Formula  Case  Functional  Remark  Vertical electron affinity (VEA) [eV]  Adiabatic electron affinity EA_ad [eV]  Negative-ion vertical detachment energy [eV]
gaseous FeO2  name: iron dioxide  PBE0-D3(BJ)//ωB97X-D3(BJ)  not checked against measurements; a ground state's spin is unsure  2.28  2.62  3.11